First-principles data

When F substituting for O (site 6 of 6) in W3MoO12 (P4) (1 in 24) is calculated with r²SCAN, the calculated max. energy gap near E_F is 0.626 eV and the calculated occupied-unoccupied gap is 0.000 eV.
We ran SevenNet-l3i5 (machine-learned potential) on CoCu (P-6m2) (remark: without LO-TO splitting) and found that its ω_max(Γ) is 294 1/cm.